GGA-PBEsol predicts that Sc5InN6 [C2/m] (+1% biaxial strain in the (001) plane) has a cell length a of 16.65 Å, a b of 3.219 Å, a c-axis length of 5.487 Å, a density of 5.081 g/cm3, a mean nearest-neighbour distance of 2.219 Å and a shortest Sc–neighbor distance in the first coordination shell of 2.185 Å. GGA-PBEsol gives rhombohedral Ti₃NO₃ [R3̄m, no. 166] an average volume per atom of 10.7 Å^3/atom. PBE+D3(BJ) gives trigonal TiVS₄ [P3̄m1, no. 164] a magnetic moment of 0.11 μ_B/atom. DFT-LDA predicts that orthorhombic Ta₂O₅ [Pbam, no. 55] has a total-energy difference E − E_Pmm2 of 113.7 meV per atom.